MACE-MPA-0 (machine-learned potential) run on Ti2Ta2Co4Al5Ni3 (Cm) finished: shear modulus (Hill average) = 39.38 GPa, Young's modulus (Hill average) = 108.5 GPa, highest zone-centre vibration of the computed cell = 376.3 cm⁻¹, Poisson's ratio (Hill average) = 0.377, longitudinal speed of sound in a polycrystal = 5.080 km/s, transverse speed of sound in a polycrystal = 2.254 km/s
HSE06 run on SnCdAg2S2Se2 (#1) finished: density = 5.236 g/cm³, mean distance to the nearest neighbour = 2.490 Å, lattice constant a = 7.462 Å, lattice constant b = 8.283 Å, lattice constant c = 11.10 Å, mean distance from Cd to its 4 nearest neighbours = 2.623 Å
r²SCAN run on AlGaPSb (#8) finished: electron effective mass = 0.23 m_e
LDA run on 1T-VSe2 finished: density of states within about 0.4 eV of the Fermi level = 0.742 states/eV per atom, spin polarisation near the Fermi level = 16.87 %, largest spin moment on one atom = 0.655 μB
PBEsol+SOC run on β-LiPb (Pm-3m) finished: density of states within about 0.4 eV of the Fermi level = 0.352 states/eV per atom
PBEsol run on Mn3Ta2Si (#194) finished: density of states within about 0.4 eV of the Fermi level = 0.970 states/eV per atom, spin polarisation near the Fermi level = 47.26 %, shear modulus (Hill average) = 123.3 GPa, Young's modulus (Hill average) = 318.8 GPa, elastic constant C11 = 422.8 GPa, elastic constant C12 = 191.1 GPa
PBEsol run on ZrSbSe (#71) finished: computed band gap = 0.00 eV
AM05 run on BiPt2Sb (#187) finished: density of states within about 0.4 eV of the Fermi level = 0.501 states/eV per atom
PBEsol run on BiBaK (#194) finished: elastic constant C44 = 14.60 GPa, Poisson's ratio (Hill average) = 0.255, longitudinal speed of sound in a polycrystal = 2.712 km/s, transverse speed of sound in a polycrystal = 1.555 km/s, elastic Debye temperature = 151.3 K
r²SCAN run on AlZn4Cu4 (#139), (110) surface, 11.0 Å thick (remark: doubtful) finished: density of states within about 0.2 eV of the Fermi level = 0.256 states/eV per atom
OFR2 run on Ti2VC (P63/mmc), neutral C vacancy, 32-atom cell, from the pure elements (remark: doubtful: it includes the strain energy of another functional's geometry) finished: formation energy = 2.06 eV
r2SCAN+rVV10 run on PtSn2TiSe8 (#1), neutral tin vacancy defect (site 2 of 2), 24-atom cell, chemical potentials of the pure elements finished: formation energy = 2.38 eV
mBEEF run on Al6Pd4Nb5Hf (#38) (remark: doubtful: it includes the strain energy of another functional's geometry) finished: energy of mixing from Hf3Pd2Al3 and Nb3Pd2Al3 in the P-62m structure = 2.102 meV/atom
r2SCAN+D3(BJ) run on AuPd4Nb5 (#123), (101) surface, 11.1 Å thick (remark: doubtful: it includes the strain energy of another functional's geometry) finished: surface energy = 2.78 J/m2
r²SCAN run on MnPd14Ga (P4/mmm), neutral N interstitial, 32-atom cell finished: density of states within about 0.4 eV of the Fermi level = 0.964 states/eV per atom, spin polarisation near the Fermi level = -7.06 %, net spin moment of the cell = 10.68 μB, largest spin moment on one atom = 4.262 μB
LDA run on tetradymite-type Sb2SeTe2 (R-3m), Fe substituting for Sb, 1 in 14 finished: net spin moment of the cell = 4.967 μB, largest spin moment on one atom = 3.389 μB
PBEsol run on W2CaB6 (#71), chlorine incorporated on the boron sublattice (8-fold site), 1 out of 18 finished: density of states within about 0.4 eV of the Fermi level = 0.261 states/eV per atom
r2SCAN+rVV10 run on Zr3GeO8 (#121), lithium incorporated on the germanium sublattice, 1 out of 4 finished: net spin moment of the cell = 3 μB, largest spin moment on one atom = 0.469 μB
PBEsol+D3(BJ) run on Au3Sb2 (#164), (0001) surface, 8.2 Å thick (remark: doubtful: it includes the strain energy of another functional's geometry) finished: surface energy = 1.74 J/m2
rVV10 run on Mo4S5Se2Te (#6) finished: formation energy = -0.76 eV/atom
HSE06 run on AlGa3P2Sb2 (#160), (11-20) surface, 4.1 Å thick (remark: doubtful: it includes the strain energy of another functional's geometry) finished: surface energy = 0.43 J/m2
r2SCAN-L run on hcp Ag (#194), substitutional nickel dopant, 1 out of 36 finished: density of states within about 0.4 eV of the Fermi level = 0.335 states/eV per atom
r²SCAN run on Zn2AgPd9 (#123), neutral palladium vacancy defect (site 2 of 4), 48 atoms per supercell finished: density of states within about 0.4 eV of the Fermi level = 0.798 states/eV per atom
rVV10 run on Ga7InTeSe7 (#156), neutral selenium vacancy defect (site 6 of 7), 48 atoms per supercell finished: mean outward shift of the defect site's first shell of neighbours = -0.267 Å, largest shift of a host atom = 0.554 Å